Simulation summary

Within PBEsol, a film with its surfaces parallel to the (101) planes of V8Sn intermetallic (≈12-Å-thick layer, film plane {310} in the underlying cubic frame) is found to have a calculated band gap of 0.00 eV.